[DFT (PBEsol)] Sr2PtZn (Amm2), (010) surface, 4.4 Å film (remark: doubtful): N(E) within ~0.2 eV of E_F = 0.513 states/eV per atom
[hybrid DFT (HSE06)] BaLaTe2 (R-3m), (11-20) surface, 4.6 Å film: N(E) within ~0.2 eV of E_F = 0.723 states/eV per atom
[BEEF-vdW] MnFe5PtCo (Amm2): N(E) within ~0.4 eV of E_F = 0.739 states/eV per atom, spin polarization near the Fermi level = -19.71 %, largest atomic spin magnetic moment = 3.225 μB
[HSE12s] nickel tin arsenide Ni8SnAs2 (P-1, #2), (001) surface, 18.0 Å film: calculated band-gap energy = 0.00 eV
[DFT (PBEsol)] calcium platinum germanide Ca2PtGe3 (P6/mmm, #191), Ba dopant on a Ca site (next to 8 Ge and 4 Pt), 1 in 8: N(E) within ~0.4 eV of E_F = 0.283 states/eV per atom
[r2SCAN+SOC] barium copper silicide BaCuSi (P213, #198), (001) surface, 6.5 Å film: N(E) within ~0.2 eV of E_F = 0.521 states/eV per atom
[DFT-LDA] ScHfZr6 intermetallic (P-6m2, #187), neutral Zr vacancy (site 2 of 2), 24-atom cell: N(E) within ~0.4 eV of E_F = 1.166 states/eV per atom
[EAM (force field)] Ti2AgAl3 (P3m1), (11-20) surface, 7.3 Å film: surface energy γ = 1.20 J m⁻²